Computed values

According to BEEF-vdW on rev-vdW-DF2 geometries, an ordered monolayer of the alkene C13H26 (Si-H* + R-CH=CH2 → Si-CH2CH2R*, R = undecyl) on Si(111) surface whose outermost atoms are each bonded to one terminal H (5.21 molecules per square nanometre, with 2 in the computational cell) (remark: not checked against measurements) has an energy change per molecule on reaction of the gas with the uncoated surface (negative if energy is released) of -0.63 eV.